Calculated properties

When hexagonal Cu1 Ho1 Pb1 (P6₃mc, #186) is calculated with r2SCAN meta-GGA, the 5d-projected local density of states at the Fermi level per eV per holmium atom is 0.22, the 3d-projected local density of states at the Fermi level per eV per copper atom is 0.033, the 6s-projected local density of states at the Fermi level per eV per lead atom is 0.003 and the 6p-projected local density of states at the Fermi level per eV per lead atom is 0.072.
When HfMoAl (Imma) is calculated with r2SCAN meta-GGA, the plasma frequency ωp is 4.27 eV, the root-mean-square Fermi velocity is 4.16 ×10⁵ m/s, the resistivity–mean free path product (ρλ) is 12.3 ×10⁻¹⁶ Ω m², the minimum plasma energy ħω_p is 4.05 eV, the largest intraband plasma frequency is 4.49 eV and the ρλ along the most favorable axis is 11.5 ×10⁻¹⁶ Ω m².
When rhombohedral O6 Rh1 Sr3 Tb1 (R3̄c, #167) is calculated with r2SCAN shifted to the HSE06 gap (remark: 4f levels left out), the direct absorption onset at α = 1 μm⁻¹ is 4.17 eV, the computed E_onset − Eg is 0.14 eV, the direct absorption onset at α = 10 μm⁻¹ is 4.39 eV, the coefficient of direct absorption for 589 nm light is 0.00 per μm and the limiting efficiency of a 0.5-micrometre-thick solar cell based on the direct absorption spectrum is 0.0 %.
When triclinic C₁₅H₁₇FeI₂N₂O₃ (P1̄, #2) is calculated with r2SCAN+rVV10, the computed lowest direct bandgap is 1.63 eV and the computed fundamental gap including spin–orbit effects is 1.61 eV.
When C13H20O2 (Cc) is calculated with r2SCAN with spin–orbit coupling, the SOC-induced valence-band spin splitting is 0.00 meV and the spin splitting ΔCB is 0.00 meV.
When tetragonal Ag1 F6 In1 Mg1 (P4₂nm, #102) is calculated with r2SCAN shifted to the HSE06 gap, the direct absorption onset at α = 1 μm⁻¹ is 4.34 eV, the computed E_onset − Eg is 0.74 eV, the direct absorption onset at α = 10 μm⁻¹ is 7.49 eV, the coefficient of direct absorption for 589 nm light is 0.00 per μm and the limiting efficiency of a 0.5-micrometre-thick solar cell based on the direct absorption spectrum is 0.0 %.
We ran r2SCAN meta-GGA on orthorhombic Ag2 Ga3 Y2 (Cmcm, #63) and found that its real part of the dielectric function at 633 nm is 0.44 and its ε2 at 633 nm is 16.
We ran r2SCAN meta-GGA on tetragonal Ni2 Rh1 Sb1 (P4/mmm, #123) and found that its per-atom electron population of the occupied Ni(3d) states is 8.9, its mean energy of the filled nickel 3d states measured from the Fermi level is -1.80 eV, its per-atom electron population of the occupied Rh(4d) states is 8.5, its mean energy of the filled rhodium 4d states measured from the Fermi level is -2.91 eV, its per-atom electron population of the occupied Sb(5s) states is 1.6 and its mean energy of the filled antimony 5s states measured from the Fermi level is -10.89 eV.
We ran r2SCAN+rVV10 on monoclinic C₁₀H₁₂FNO₃ (P2₁, #4) and found that its dNN(H–O) is 0.99 angstrom, its dNN(H–N) is 1.02 angstrom, its dNN(C–H) is 1.08 angstrom, its dNN(C–O) is 1.26 angstrom, its dNN(C–F) is 1.35 angstrom and its nearest-neighbour C–C distance is 1.38 angstrom.
We ran r2SCAN meta-GGA on tetragonal Ca1 La1 Mg1 (P4/nmm, #129) and found that its saturation magnetization is 0.020 T and its spin polarization P at the Fermi energy is 5 %.
We ran r2SCAN+rVV10 on monoclinic C₇H₉CuIN (C2/c, #15) and found that its hull distance is 143 meV/atom, its cohesive energy per atom is 4.59 eV per atom, its ρ is 2.41 g/cm3 and its ΔEf with SOC is -0.098 eV per atom.
When trigonal Ba1 Mg1 Mo2 O8 (P3̄m1, #164) is calculated with r2SCAN meta-GGA, the average Bader volume of Ba is 24.6 Å^3, the average Bader volume of Mg is 4.6 Å^3, the average Bader volume of Mo is 11.2 Å^3 and the average Bader volume of O is 17.9 Å^3.
We ran r2SCAN meta-GGA on orthorhombic Lu1 Zn2 (Imma, #74) and found that its real part of the dielectric function at 633 nm is -9.2 and its ε2 at 633 nm is 12.
We ran r2SCAN meta-GGA on LaAg(SeO4)2 (P-1) and found that its shear elastic modulus is 19.4 GPa, its modulus of elasticity is 52.3 GPa, its Poisson's ratio is 0.35, its ρ is 5.03 g/cm3, its inverse volume compressibility is 52.7 GPa and its Ranganathan–Ostoja-Starzewski anisotropy index is 2.4.
When monoclinic As2 Mg1 Se4 (C2/m, #12) is calculated with r2SCAN meta-GGA, the electron effective mass along the c axis is 0.13 m₀, the electron effective mass along b is 0.14 m₀ and the conduction-band effective mass along the bc-plane normal is 0.73 m₀.
We ran r2SCAN meta-GGA on V2W3 (P-1) and found that its 44 component of the elastic stiffness tensor in Voigt notation is 105 GPa, its 55 component of the elastic stiffness tensor in Voigt notation is 100 GPa, its 66 component of the elastic stiffness tensor in Voigt notation is 87.6 GPa, its 14 component of the elastic stiffness tensor in Voigt notation is 4.6 GPa, its 15 component of the elastic stiffness tensor in Voigt notation is -26.6 GPa and its 16 component of the elastic stiffness tensor in Voigt notation is -9.1 GPa.